Simulation summary

elementary step CH₃CH(CH₃)OH* → CH₃CH(CH₃)O* + H* on Ru(0001) precovered with 1.9 cyclopentadienyl groups per nm², supercell area of 1.59 nm² / optB88-vdW//rev-vdW-DF2 (remark: the same calculation in rev-vdW-DF2 missed its lab check on clean surfaces' barriers; any barrier to entering the layer is left out) / apparent activation energy relative to the gas-phase reactant -0.21 eV